Calculations on Cd2ZnSe2S (space group Cmc2_1) with Boltzmann equation in r2SCAN+rVV10 yield a coherence fraction κ_C/(κ_P + κ_C) at 300 K from r2SCAN BTE calculations of 2.00 %, a ratio of maximum to minimum directional lattice thermal conductivity at 300 K from the Boltzmann transport equation with the r2SCAN functional of 1.12, a κ_lat along the lowest-conductivity axis (T = 300 K, BTE, r²SCAN) of 4.63 W/m-K, a ⟨Γ/ω⟩ (phonon BTE, r2SCAN, 300 K) of 2.12 % and a lattice thermal conductivity (κ_xx + κ_yy + κ_zz)/3 at 300 K (r2SCAN, BTE) of 4.94 W/m-K.